{"compound": "reaction Rh(C2H4)2(acac)* + O* → Rh(C2H4)2* + CH3C(O)2CHC(CH3)O* on Rh(100)", "system": "acac: acetylacetonate", "method": "RPBE//rev-vdW-DF2", "remark": "only an estimate, as no saddle converged", "energy barrier measured from the isolated adsorbed reactants [eV]": 1.48}
{"compound": "clean Ir(111)", "system": "band of the umbrella of CH3 bonded to Al and Ir (one mode per cell) at the reacting site before the step Cl* + AlMe2* → AlMe2Cl (earlier: AlMe2Cl monomer dissociates at its bond to Cl), simulation cell of 1.0 nm²", "method": "r2SCAN+rVV10", "remark": "such values missed their lab check in r2SCAN+rVV10", "harmonic normal-mode frequency [cm^-1]": 1241, "harmonic wavenumber after deuteration (H → D) [cm^-1]": 936}
{"compound": "alpha-Al2O3", "system": "(Y_{Al} + Hf_{Al}) complex, lowest-energy structure taken separately for each charge", "method": "HSE06", "remark": "the supercell may bias an open shell's anisotropy; not checked against measurements", "lowest eigenvalue of the elastic dipole tensor in charge state 0 (positive for lattice expansion) [eV]": 29.2, "second-largest principal component of the elastic dipole tensor for charge state 0 (positive if the defect expands the lattice) [eV]": 46.6, "largest principal value of the elastic dipole tensor in charge state 0 (positive for lattice expansion) [eV]": 46.6}
{"compound": "clean Cu(111)", "system": "surface Cu atom (bonded to 9 Cu, and to N of the adsorbate; 0.1 Å above the adsorbate-free surface's top heavy atom; one of 4 alike) beside the adsorbed product of the step N2H4 → NH2* + NH2* (N2H4 dissociates at its N-N bond), adsorption density 1.14 nm⁻²", "method": "r2SCAN+rVV10", "remark": "the product may have lower forms", "minimum Cu–Cu bond length [Å]": 2.48, "largest bond length d(Cu–Cu) [Å]": 2.60, "interatomic distance of the Cu-N bond (substrate to adsorbate) [Å]": 1.96}
{"compound": "molybdenite (MoS2)", "space_group": "P63/mmc", "system": "(W_{Mo} + C_{S}) complex, 2H, expt. lattice, 0 charge state", "method": "r2SCAN", "Bader partial charge q on one sulfur atom lying 3.5 Å from the defect center [e]": -0.63, "average partial charge from Bader analysis of 2 sulfur atoms 3.9 Å away from the defect center [e]": -0.64, "average partial charge from Bader analysis of 2 molybdenum atoms 4.0 Å away from the defect center [e]": 1.26, "Bader partial charge q on one sulfur atom lying 4.1 Å from the defect center [e]": -0.63, "average partial charge from Bader analysis of 2 sulfur atoms 4.5 Å away from the defect center [e]": -0.64}
{"compound": "gaseous Mn(O2CH)", "system": "name: (formato)manganese", "method": "binary-encounter-Bethe (BEB) theory on G0W0 levels//ωB97X-D3(BJ)", "remark": "not checked against measurements", "maximum of the total ionization cross section σ_ion(E) for electron collisions [Å²]": 8.90, "E(σ_max) for electron-impact ionization [eV]": 89}
{"compound": "amorphous In-Ga-Zn oxide (In:Ga:Zn = 3:2:1)", "system": "O atom (bonded to 3 Ga; 3.33 Å from the defect) at an O vacancy (charge +2; the missing O was bonded to 2 In, 1 Ga and 1 Zn; nearest metals In at 2.3 Å, In at 2.3 Å, Ga at 2.3 Å, Zn at 2.4 Å and Ga at 3.6 Å)", "method": "HSE06 on r2SCAN geometries", "remark": "such values missed their lab check; a learned potential made the glass; includes a lasting rearrangement of the glass", "¹⁷O quadrupole coupling C_Q (eQV_zz/h) [MHz]": 5.07}
{"compound": "W", "space_group": "Pm-3n", "system": "rhodium diffusing by the vacancy mechanism, substitutional on the W site, paired with V_W", "method": "r2SCAN", "remark": "this method missed its lab check on differences between solutes", "activation energy of diffusion with equilibrium vacancies [eV]": 6.85, "activation energy for diffusion with a frozen-in vacancy concentration [eV]": 3.09}
{"compound": "S on O's site near the interface of amorphous HfO2 on monolayer MoS2", "system": "5.5 Å into the amorphous HfO2 from interface 2, at a site bonded to 3 Hf", "method": "HSE06+D3(BJ)", "remark": "one site in one model", "total spin moment in charge state +1 [Bohr magnetons]": 1, "nearest-neighbor distance of the S atom, to Hf, charge state +1 [Å]": 2.579, "IAO charge of the S atom, charge state +1 [e]": -0.19, "largest atomic Hirshfeld spin population, on S, charge state +1 [Bohr magnetons]": 0.58}
{"compound": "amorphous In-Zn mixed oxide with a molar In-to-Zn ratio of 1:1", "system": "Zn atom (bonded to 4 O at 1.88 to 2.11 Å), quenched, defect-free, sample ID 7", "method": "r2SCAN", "remark": "such values missed their lab check; a learned potential made the glass", "electric quadrupole interaction constant C_Q(⁶⁷Zn) [MHz]": -26.3, "electric field gradient asymmetry parameter": 0.89}
{"compound": "rhombohedral LaAlO3", "space_group": "R-3c", "system": "(H_{i} + Sr_{La}) complex, C1-symmetric defect with net charge 0", "method": "r2SCAN", "bond length r(H–O) in the defect centre [Å]": 0.983, "H···A distance (A = nearest acceptor faced by the defect H, here O) [Å]": 1.724, "total spin moment m_spin [Bohr magnetons]": 0}
{"compound": "amorphous 1:4:1 indium-gallium-zinc oxide", "system": "O atom (bonded to 3 Ga and 1 Zn; 2.35 Å from the defect) at interstitial H (charge -1; as H on metal; nearest metals In at 1.8 Å, Ga at 2.2 Å, Ga at 2.5 Å, Ga at 2.7 Å and In at 2.8 Å)", "method": "r2SCAN", "remark": "such values missed their lab check; a learned potential made the glass; usually not the lowest form at this charge; includes a lasting rearrangement of the glass", "¹⁷O quadrupole coupling C_Q (eQV_zz/h) [MHz]": -4.04, "electric field gradient asymmetry parameter": 0.66}
{"compound": "low quartz (SiO2)", "system": "(Sn_{Si} + Ga_{Si}) complex, 0 charge state, S = 1/2, symmetry close to C1", "method": "HSE06", "total spin population on the Ga atoms [electrons]": -0.01, "total spin population on the O atoms [electrons]": 1.02, "total spin population on the Si atoms [electrons]": 0.00, "total spin population on the Sn atoms [electrons]": -0.01}
{"compound": "Cu substituting for Ni at the Σ5 (310)[001] symmetric tilt grain boundary in fluorite NiSi2", "system": "one solute per 0.92 nm² of boundary area", "method": "RPBE", "remark": "not checked against measurements; the fracture surfaces are metastable; the cut leaves faces that lie above the crystal's plain ones", "solute-induced change in the work of separation per solute atom in the Rice-Wang model, lowest-energy site on either fracture surface (negative = embrittling) [eV]": -0.17}
{"compound": "amorphous Ga-Zn mixed oxide with a molar Ga-to-Zn ratio of 2:1", "system": "O atom (bonded to 1 Ga and 2 Zn at 1.82 to 1.95 Å), quenched, defect-free, sample ID 8", "method": "r2SCAN", "remark": "such values missed their lab check; a learned potential made the glass", "¹⁷O quadrupole coupling C_Q (eQV_zz/h) [MHz]": 4.91, "electric field gradient asymmetry parameter": 0.21}
{"compound": "HfZrO4", "space_group": "Pc", "system": "(V_{O} + W_{Hf}) complex, polar orthorhombic phase, alternating Hf/Zr (001) layers, charge state +3, S = 1/2, O site coordinated by 2 Hf and 2 Zr (average distance 2.19 Å), approximately C1 symmetry", "method": "HSE06", "total spin population on the Hf atoms [electrons]": 0.01, "total spin population on the O atoms [electrons]": 0.22, "total spin population on the W atoms [electrons]": 0.73, "total spin population on the Zr atoms [electrons]": 0.04}
{"compound": "solid Fe(tBu-dad)2", "system": "molecular crystal, space group Pnma, Z = 4", "method": "r2SCAN-D4//rev-vdW-DF2", "remark": "the same calculation in rev-vdW-DF2 missed its lab check on differences between like compounds", "magnitude of the static lattice energy (vibrations neglected) [kJ/mol]": 112.7, "estimated sublimation enthalpy ΔH_sub at 298 K (static ΔE_sub − 2RT) [kJ/mol]": 107.7, "D4 dispersion contribution to the static sublimation energy [kJ/mol]": 81.9}
{"compound": "AlN", "system": "(Li_{Al} + Ge_{Al}) complex, charge 0, spin 1/2, about Cs symmetry, nucleus: N with 4 Al at 1.89 to 1.90 Å, 2.88 Å from the atom with the most spin", "method": "DD-PBE0 on HSE06 geometries", "a_iso(¹⁴N) [MHz]": 3.40, "¹⁴N dipolar HFCC A_dip (A∥ = A_iso + 2A_dip) [MHz]": 2.50, "¹⁴N quadrupole coupling constant e²qQ/h [MHz]": 0.19, "net unpaired spin inside the atomic Voronoi polyhedron [electrons]": 0.043}
{"compound": "α-quartz GeO2", "space_group": "P3121", "system": "S on O's site, charge +1, spin 1/2, about C1 symmetry, nucleus: Ge with 3 O at 1.72 Å and 1 S at 2.26 Å, 2.26 Å from the atom with the most spin, mean of 2 alike", "method": "HSE06", "remark": "a lower, rearranged state exists; the isotropic part lacks core polarization", "isotropic ⁷³Ge hyperfine constant [MHz]": 9.28, "b(⁷³Ge) (hyperfine tensor with A∥ = a + 2b) [MHz]": 0.52}
{"compound": "a-InGaZnO4 surface at a coverage of 6.9 OH/nm²", "system": "band of the Zr-O stretch of O bonded to two Zn and Zr (mixed with the symmetric Zn-O stretch of O bonded to two Zn and Zr; one mode per cell) at the reacting site after the step O-ZrCl3* + H2O → O-ZrCl2(OH)* + HCl (earlier: ZrCl4 binds at O-H and loses Cl as HCl), simulation cell of 1.2 nm²", "method": "PBEsol", "remark": "not checked against measurements; one small patch, and a learned potential made the glass; other bonds also changed, which the equation doesn't show; the product may have lower forms", "I_IR per cell (E ⊥ surface) [km/mol]": 110}
{"compound": "amorphous Ga-Zn oxide (Ga:Zn = 1:2)", "system": "O atom (bonded to 1 Ga and 3 Zn; 2.91 Å from the defect) at interstitial H (charge -1; as a hydroxyl; nearest metals Zn at 2.2 Å, Zn at 2.4 Å, Zn at 2.5 Å, Zn at 2.6 Å and Zn at 2.7 Å)", "method": "LAK on r2SCAN geometries", "remark": "such values missed their lab check; a learned potential made the glass; metals trap two of the electrons, and in HSE06 such forms are almost never as stable as charge +1; includes a lasting rearrangement of the glass", "¹⁷O quadrupole coupling C_Q (eQV_zz/h) [MHz]": -2.49}
{"compound": "clean RuAl(110) surface", "system": "Ru atom (bonded to 7 C, and to 2 Al and Ru of the surface) of intact adsorbed (2,4-dimethylpentadienyl)(ethylcyclopentadienyl)ruthenium, adsorption density 1.00 nm⁻²", "method": "r2SCAN ΔSCF on r2SCAN+rVV10 geometries", "remark": "its lab check passed, but had no case like this; partly dissociated, with a bond stretched by over 18%; less sure for a transition metal in a compound", "Ru 3d5/2 chemical shift referenced to the substrate's own Ru 3d5/2 line [eV]": 1.19, "Ru 3d5/2 XPS shift due to initial-state effects, measured from the substrate's own peak [eV]": 1.33, "final-state contribution to the Ru 3d5/2 core-level shift relative to the substrate peak [eV]": -0.14}
{"compound": "the gas-phase reaction Ir(iPr-amd)3 + H2O → Ir(OH)(iPr-amd)2 + HiPr-amd", "system": "iPr-amd: N,N'-diisopropylacetamidinato", "method": "PBE0-D3(BJ)", "remark": "not checked against measurements; the saddle lies below the separated products; the barrier from the reactants' complex may be much higher", "ΔS^‡ of the elementary step at 298 K and 1 bar, vs. separated reactants [J/(mol K)]": -141}
{"compound": "interstitial O near the interface of amorphous Al2O3 on amorphous In3GaZn2O8", "system": "5.0 Å into the amorphous Al2O3 from interface 2, bonded to 2 Al + 1 O at charge 0, bonded to 3 Al at charge -2", "method": "TASK", "remark": "one site in one model; shallow levels aren't counted; its depth differs with its charge", "stable charge state q at E_F = E_V (amorphous In3GaZn2O8) [e]": 0.00, "defect charge state with the Fermi level at the conduction band edge of amorphous In3GaZn2O8 [e]": -2}
{"compound": "CoSi2", "space_group": "Fm-3m", "system": "gallium hopping between interstitial positions", "method": "optB86b-vdW on r2SCAN geometries", "remark": "not checked against measurements; a lower, disordered structure isn't counted", "activation energy for migration within the (010) plane [eV]": 2.73, "E_m (3D) [eV]": 2.82, "formation energy of the highest transition state for Ga migration, referenced to bulk Ga [eV]": 4.51}
{"compound": "hydrogen at an interstitial site near the junction of orthorhombic-phase Hf0.5Zr0.5O2(100) and amorphous Al2O3", "system": "3.5 Å deep in the amorphous Al2O3 measured from interface #1, number of bonds: 1 to O for charge +1 e, 2 to Al for charge -1 e", "method": "TASK", "remark": "one site in one model; its depth differs with its charge; the same calculation in HSE06 missed its lab check", "effective Hubbard correlation energy U of the defect at charge 0 [eV]": -3.58}
{"compound": "cubic Y2O3", "space_group": "Ia-3", "system": "Si_{Y}, at the Y site with 6 O neighbors (average distance 2.28 Å), spin moment 0 μB in the +1 charge state and 1 μB in the 0 charge state", "method": "HSE06 + one-dimensional multiphonon theory", "remark": "one charge is never the lowest (negative U); the carrier changes its orbital on the way; from an extrapolated curve; near or past the s-wave limit, so it only shows fast capture; depends on where the coupling is taken; such values missed their lab check badly, and real capture can be far faster", "direct non-radiative multiphonon capture cross-section for electrons at 300 K, defect initially in charge state +1 [cm²]": 4.5e-13, "direct non-radiative multiphonon capture cross-section for electrons at 150 K, defect initially in charge state +1 [cm²]": 8.4e-13, "direct non-radiative multiphonon capture cross-section for electrons at 450 K, defect initially in charge state +1 [cm²]": 3.1e-13, "direct multiphonon electron capture coefficient at 300 K for the defect in charge state +1 [cm³/s]": 7.3e-06, "E_a of the electron capture cross section around 300 K, defect initially in charge state +1 [eV]": -0.02}
{"compound": "Al3Sc", "space_group": "Pm-3m", "system": "randomly placed Ni atoms on Al sites, 12.0 per 100 lattice sites, or 16% of the Al sites, atoms at rest, averaged over directions", "method": "r2SCAN + Kubo-Greenwood on PBEsol geometries", "ρ_0 [μΩ-cm]": 91.4, "residual resistivity per unit defect concentration [μΩ cm per % of sites]": 7.6}
{"compound": "reconstructed hydroxylated tetragonal SrTiO3(001) with SrO termination, μ2-OH bridging two Sr plus lattice OH, after substitution of 0.8 OH/nm² by Cl", "system": "reaction OH(surface) + HCl(g) → Cl(surface) + H2O(g), cell area 1.21 nm²", "method": "HSE06//r2SCAN+rVV10", "remark": "not checked against measurements", "average ΔE of reaction over the coverage range from zero to the present coverage [eV]": -1.14}
{"compound": "Ti2CN", "space_group": "I41/amd", "system": "platinum diffusing by the vacancy mechanism, alloy with ordered site occupancy, diffusing atom at a Ti lattice site, forming a pair with a missing Ti atom", "method": "PBEsol on r2SCAN geometries", "remark": "not checked against measurements; activation energies built on it missed their lab check", "E_m (3D) [eV]": 3.92, "energy of the highest solute–vacancy exchange transition state above the lowest-energy solute–vacancy pair [eV]": 1.94}
{"compound": "polar orthorhombic (Pca21) Hf0.5Zr0.5O2 with N on 3.12% of the anion sites and compensating vacancies on 1.56% of the O sites", "system": "(111) film at +2% biaxial strain, one quasi-random Hf16Zr16O61N2 cell, uniform polarization reversal through the tetragonal structure", "method": "r2SCAN+rVV10", "average anion displacement during polarization switching, measured against the cations [Å]": 0.495, "effective anion charge averaged over the switching path [e]": -1.95}
{"compound": "bare Ru(0001)", "system": "Cl atom (bonded to P, and to Ru of the surface; one of 2 alike) of intact adsorbed PCl3, coverage 0.99 per nm²", "method": "RPBE ΔSCF on r2SCAN+rVV10 geometries", "remark": "not checked against measurements; at best metastable, as a reacted form is lower", "Cl 2p3/2 binding energy shift relative to Cl bonded to P in gas-phase PCl3 (work function of the adsorbate-free surface added) [eV]": -2.46}